Simulation summary

formula  space group  system  theory  result
AlGa  P-6m2, No. 187  -  WC  ρλ along the c-axis 4.165 10⁻¹⁶ Ω m²
Ca2AuAs  Fm-3m  -  PET-OMat-S (machine-learned potential)  mean atomic volume 24 A^3/atom
AlN2Sc  P4/mmm, No. 123  at 8 GPa  GLLB-SC  theoretical smallest direct gap 2.197 eV
Cu2Sn3  P-3m1  -  HSE06  mean atomic volume 21 A^3/atom